Computed values

Task: estimate the r2SCAN+rVV10 result for one Hf atom on a free-standing octahedral (1T) HfSe2 monolayer missing one Se atom from its upper face (at the transition state for passing through) (remark: the spin state depends on the k-mesh).
Answer: m_Hirshfeld(Hf) 0.29 μ_B and net spin moment 0.0 μ_B